DFT results

Calculations on the (1 0 0) surface plane of intermetallic Ag₃Al (space group C2/m, #12) (film thickness 6.0 Å) with r2SCAN yield an average nearest-neighbor distance of 2.776 angstrom, a geometric slab thickness excluding atomic radii of 4.455 angstrom and a closest atom–atom distance of 2.759 angstrom. With PBEsol, we obtain for a F dopant on a N site in titanium zinc nitride (Ti₂ZnN) (space group P6₃/mmc, #194) (substitution level 1/8) an energy of substitution of 1.35 eV. Calculations on a neutral vacancy on the S sublattice (next to 1 Cd and 3 Zn) in cadmium zinc sulfide (CdZn₂S₃) (space group R3m, #160) (relative to the pure elements, supercell of 24 atoms) with HSE06 (remark: doubtful: it includes the strain energy of another functional's geometry) yield a formation energy E_f of 3.57 eV. With r2SCAN, we obtain for intermetallic Ti₅Mn₃In (space group Imm2, #44) (remark: doubtful: it includes the strain energy of another functional's geometry) a Ti₈In–Mn₈In mixing energy (I4/mmm endmembers as reference) of -208.1 meV/atom. Calculations on intermetallic WFe₂Pt₃ (space group P4/mmm, #123) with PBEsol+DMFT yield a largest lasting magnetic moment of any d shell in the paramagnetic regime of 2.629 μ_B and a max. instantaneous d moment of 2.824 μ_B. With DD-r²SCANH, we obtain for a neutral vacancy on the Li sublattice in francium lithium indium chloride (Fr₂LiInCl₆) (space group Fm3̄m, #225) (40-atom supercell) a calculated largest energy gap near the Fermi level of 4.855 eV and a maximum local spin moment of 0.072 μ_B. With rSCAN, we obtain for an As dopant on a Sb site in Ga₄P₃Sb (space group Amm2, #38) (substitution level 1/4) (remark: doubtful: it includes the strain energy of another functional's geometry) an energy of substitution of -0.99 eV. Calculations on a Pd dopant on an Ag site in intermetallic Ca₂Ag₂Al₃ (space group C2/m, #12) (substitution level 1/12) with MS1 yield a density of states within about 0.4 eV of the Fermi energy of 0.455 states/eV per atom. Calculations on La4PSbAs2 (space group Cmmm) with LDA yield a density of states within about 0.4 eV of the Fermi energy of 0.193 states/eV per atom. Calculations on a neutral vacancy on the Ti sublattice in intermetallic TiRuAl₅ (space group P4/mmm, #123) (28-atom supercell) with r2SCAN yield a mean outward relaxation of the nearest neighbours around the defect of -0.014 angstrom and a maximum host-atom displacement Δr_max of 0.041 angstrom. Calculations on a (100) thin film of intermetallic Ir₈Rh (~8 Å thick ({110} of the parent cubic lattice), outermost Ir replaced by Ni) with PBEsol yield a calculated band gap of 0.00 eV. With WC, we obtain for the (1 1 0) surface plane of intermetallic MgPtIn (space group I4mm, #107) (film thickness 14.7 Å) a density of states within about 0.2 eV of the Fermi energy of 0.364 states/eV per atom. Calculations on a neutral vacancy on the Au sublattice (site 4 of 5) in intermetallic Au₁₂AgZn₃ (space group P4/mmm, #123) (relative to the pure elements, supercell of 32 atoms) with BEEF-vdW (remark: doubtful: it includes the strain energy of another functional's geometry) yield a formation energy E_f of 0.06 eV. Calculations on a neutral vacancy on the Y sublattice (next to 1 Bi and 5 Te) in yttrium bismuth telluride (Y₄BiTe₃) (space group I4/mmm, #139) (40-atom supercell) with TM yield a density of states within about 0.4 eV of the Fermi energy of 0.480 states/eV per atom. With SG4, we obtain for La₄OsRhFe₂Si₈ (space group Cm, #8) (remark: doubtful: it includes the strain energy of another functional's geometry) a La₂OsFeSi₄–La₂RhFeSi₄ mixing energy (Amm2 endmembers as reference) of -2.664 meV/atom. With r²SCAN+rVV10, we obtain for a Re dopant on a Fe site (site 1 of 2) in 6H-BaFeO₃ (space group P6₃/mmc, #194) (substitution level 1/6) (remark: doubtful: it includes the strain energy of another functional's geometry) an energy of substitution of -1.56 eV. With SCAN+rVV10, we obtain for intermetallic FeCo₆NiPd (space group Cm, #8) a calculated band gap of 0.00 eV. Calculations on BaSr2Zn3O6 (space group C2) with rigid-ion Morse (force field) yield a bulk modulus of 79 GPa. Calculations on the (100) surface of Au (space group C2/m) (8.9 Å film) with LDA yield a surface energy σ of 1.62 J m-2. In experiments on Au (Fm-3m), the mean surface energy is 1.4 J/m² (solid-vapor). Calculations on a Mg dopant on a Ca site (14-fold site) in calcium tin oxide (Ca₉Sn₃O₂) (space group P3̄m1, #164) (substitution level 1/18) with PBEsol yield an energy of substitution of 1.14 eV. With r2SCAN, we obtain for a Mo dopant on a Si site (12-fold site) in titanium silicide (TiSi₂) (space group C2/c, #15) (substitution level 1/20) a lattice parameter a of 3.544 angstrom, a unit-cell parameter b of 13.47 angstrom, a lattice parameter c of 3.608 angstrom, an average distance from the dopant site to its 12 nearest neighbors of 2.753 angstrom and a volume change per atom of 1.186 %. Calculations on a P dopant on a Te site (next to 1 Bi and 5 Sb) in a sheet of BiSb₃Se₄Te₂ (substitution level 1/4) with HSE06 (remark: doubtful) yield a work function φ of 5.92 eV. Calculations on a sheet of Hf2SnS5Se with rSCAN yield a CBM depth below vacuum of 5.53 eV. Calculations on a neutral vacancy on the Zn sublattice in magnesium cadmium zinc oxide (Mg₂CdZnO₄) (space group P4̄m2, #115) (32-atom supercell) with TM yield a total spin moment ms of the cell of 2 μ_B and a maximum local spin moment of 0.384 μ_B.